Within DFT (PBEsol), ZrTiO4 [I41/a] is found to have an average electron effective mass of 1.92 mₑ.
Within MS2, zinc-blende Si0.5Ge0.5 is found to have an average electron effective mass of 0.27 mₑ.
ZrPtS4 [P2/m, no. 10] was studied in rev-vdW-DF2, where its average electron effective mass equals 0.42 mₑ.
ordered Hf0.5Zr0.5O2 [Pmmn, no. 59] ((001) biaxial strain, ε = -0.75%) was studied in r2SCAN meta-GGA, where its average electron effective mass equals 1.03 mₑ.
AlB5P6 [Amm2, no. 38] was studied in DFT-LDA, where its average electron effective mass equals 0.17 mₑ.
A two-dimensional structure of ordered Cd0.5Zn0.5Cl2 (both in-plane lattice constants changed by +3.6%) was studied in DFT (PBEsol), where its average electron effective mass equals 0.45 mₑ.
Within DFT (PBEsol), Cd4Se3Te [Cm] (+1.12% shear strain between [010] and [100]) (remark: doubtful: the gap is so narrow that the bands may be inverted) is found to have an average electron effective mass of 0.04 mₑ.
Within PBE+D3(BJ), ordered Sn0.75Si0.25S2 [P-3m1, no. 164] is found to have an average electron effective mass of 0.50 mₑ.
CsCdBr3 [P63/mmc] (+1% uniaxial strain along [0001]) was studied in DFT (PBE), where its average electron effective mass equals 0.32 mₑ.
Ga3PAs2 [P63mc] was studied in DFT (PBE), where its average electron effective mass equals 0.04 mₑ.
Within DFT (PBE), α-NaS (uniaxial [11-20] strain of +2%) is found to have an average electron effective mass of 0.36 mₑ.
Within vdW-DF-cx, PbSc2B2Se7 [R32, no. 155] is found to have an average electron effective mass of 2.29 mₑ.
Within DFT (PBE), Al3GaSb2As2 [Pmm2, no. 25] is found to have an average electron effective mass of 0.09 mₑ.
Within DFT (PBEsol), a two-dimensional structure of ordered GeSe0.25S1.75 is found to have an average electron effective mass of 0.27 mₑ.
KGeI3 [R3m, no. 160] was studied in DFT-LDA (remark: doubtful: the gap is so narrow that the bands may be inverted), where its average electron effective mass equals 0.16 mₑ.
Within DFT (PBEsol), ordered Si0.5Sn0.5 [R3m, no. 160] ((0001) biaxial strain, ε = -3%) (remark: doubtful: the gap is so narrow that the bands may be inverted) is found to have an average electron effective mass of 0.22 mₑ.